DFT results

With GGA-PBEsol, we obtain for MgZn₅S₄Te₂ [Cm, no. 8] a shear modulus (Hill average) of 26.02 GPa, a Young's modulus (Hill average) of 68.51 GPa, a Poisson's ratio (Hill average) of 0.317, a longitudinal speed of sound in a polycrystal of 4.632 km/s and a transverse speed of sound in a polycrystal of 2.400 km/s.